Crystal	System	Theory	Result
CH3CH2CH3 adsorbed on Mo(110)	-	rev-vdW-DF2	d(C–C) in the adsorbate 1.52 angstrom
Al(Me-amd)I adsorbed on Al/Sc-terminated Al3Sc(111)	Me-amd: N,N'-dimethylacetamidinate	rev-vdW-DF2	d(C–C) in the adsorbate 1.49 angstrom; Al-I bond length of the adsorbed species 2.65 angstrom